Simulation summary

compound & symmetry & system & method & remark & result \\
\hline
carbon dioxide (CO2) & Pbcn, orthorhombic & at 6 GPa & TASK & doubtful & hole effective mass (harmonic mean over directions) 2.339 mₑ \\
CaPbAl2O5 & Cm & - & DFT-r2SCAN & - & hole effective mass (harmonic mean over directions) 1.488 mₑ; median energy of optical excitations 7.818 eV \\
NbSTe & F-43m, cubic & - & mBEEF & - & calculated band-gap energy 0.00 eV \\
Mg2PbSnSe4 & P2/m, monoclinic & - & DFT-HSE06 & - & E_f -0.90 eV per atom \\
CoTeCl & C2/m, monoclinic & - & DFT-HSE06 & - & calculated band-gap energy 1.63 eV \\
ordered In0.4Ga0.6P0.8As0.2 & Cm, monoclinic & +1% uniaxial strain along [100] & DFT-HSE06 & - & calculated band-gap energy 1.62 eV \\
V4ZnC2As & P-6m2, hexagonal & -0.75% uniaxial strain along [11-20] & DFT-HSE06 & - & calculated band-gap energy 0.00 eV \\
AlNbC2 & P4/mmm & - & LDA+SOC & - & electronic DOS in a window of about ±0.2 eV centered on the Fermi energy 0.246 states/eV per atom; average Fermi velocity 4.673 10⁵ m/s \\
ordered Ta1.5Nb0.5O5 & P1, triclinic & -1.5% uniaxial strain along [100] & DD-RSH-CAM & - & calculated direct band gap 5.333 eV \\
YTiZr6Cu4 & I4mm, tetragonal & - & HSEsol & - & volume per atom 19.0 Å3/atom \\
Dy2CuGa & P4/mmm, tetragonal & -1.5% uniaxial strain along [001] & HISS & not the ground state & magnetic moment per atom 2.58 μB/atom \\
WTa4C5 & R3m, rhombohedral & - & DFT-r2SCAN & - & electronic DOS in a window of about ±0.2 eV centered on the Fermi energy 0.330 states/eV per atom \\